DFT results

According to r2SCAN meta-GGA, Ca1 Co1 P2 Pd1 [F222, #22] has a density of states N(E) averaged over approximately EF ± 0.4 eV of 0.351 states/eV per atom, a DOS spin polarization near EF of -19.87 %, a highest Γ-point phonon frequency of the simulation cell of 406.0 cm-1 and a maximum local spin moment of 1.493 μ_B.
According to r2SCAN+SOC, Al4 In3 P4 Sb3 [R3m, #160] has a density of states N(E) averaged over approximately EF ± 0.4 eV of 0.093 states/eV per atom.
According to r2SCAN+SOC, VRh2Sn [I4/mmm] has a density of states N(E) averaged over approximately EF ± 0.4 eV of 0.685 states/eV per atom, a maximum local spin moment of 1.709 μ_B and a maximum absolute local orbital moment of 0.012 μ_B.
According to r2SCAN meta-GGA, Al1 N2 Ti3 [P6_3/mmc, #194] has a density of states N(E) averaged over approximately EF ± 0.4 eV of 0.440 states/eV per atom.